First-principles data

- SnMoS4 (tin molybdenum sulfide) in P-6m2, no. 187, -2% (0001) biaxial strain: PBE+D3(BJ) (remark: without LO-TO splitting) maximum zone-center phonon frequency (no LO-TO splitting) 439 cm-1